r²SCAN+D3 gives cubanite (CuFe2S3) [Pnma] (remark: D3 may have made this false) a formation energy of -0.58 eV per atom.

PET-OMat (a learned potential that was trained on PBE), at its own relaxed structure and not DFT's predicts that Magnéli phase Ti4O7 has a formation energy of -2.97 eV per atom. In the lab, Ti4O7 (P-1) shows a formation enthalpy of -3389.6 kJ/mol (298 K).